Computed values

According to r2SCAN meta-GGA, gallium tantalate (GaTaO4) in C2/m, monoclinic (at 300 kelvin) has a median MFP of heat-carrying phonons of 48 nm, a κ-weighted median phonon speed of 2.7 km s⁻¹ and a thermal-conductivity-weighted median phonon lifetime of 14 ps.

According to r2SCAN+U, Fe12O13 in P1 has a volume of 10 A^3/atom.